Computed values

PBEsol ΔSCF on r2SCAN+rVV10 geometries gives a surface Ga atom (bonded to 4 N, and to Al of the adsorbate; 1.2 Å below the adsorbate-free surface's top heavy atom) beside intact adsorbed AlCl3 on GaN(10-10) (clean surface) (surface coverage 1.01 nm⁻²) (remark: its lab check passed, but had no case like this; its calibration, in a metal, may not carry over; at best metastable, as a reacted form is lower) a core-level Ga 2p3/2 binding energy (from the vacuum level of the adsorbate-free surface, calibrated to one measured line) of 1121.69 eV.
HSE06 ΔSCF on r2SCAN+rVV10 geometries gives a surface Ga atom (bonded to 4 O, and to Cl of the adsorbate; 0.3 Å below the adsorbate-free surface's top heavy atom) beside reacted HfCl4 (split into Cl3Hf (on Ga and O) and Cl (on Ga)) on clean (010) surface of β-Ga2O3 (surface coverage 0.73 nm⁻²) (remark: its lab check passed, but had no case like this; the surface is metastable, as it has a lower form; its calibration, in a metal, may not carry over; other products may be lower) a core-level Ga 2p3/2 binding energy (from the vacuum level of the adsorbate-free surface, calibrated to one measured line) of 1123.35 eV.
HSE06 ΔSCF on r2SCAN+rVV10 geometries predicts that a surface Ga atom (bonded to 3 As, and to F of the adsorbate; 2.4 Å below the adsorbate-free surface's top heavy atom) beside reacted ClF3 (split into Cl (on As), F (on As) and 2 × F (on Ga)) on bare GaAs(110) (coverage 0.74 per nm²) (remark: its lab check passed, but had no case like this; its calibration, in a metal, may not carry over; other products may be lower) has a core-level Ga 2p3/2 binding energy (from the vacuum level of the adsorbate-free surface, calibrated to one measured line) of 1122.37 eV.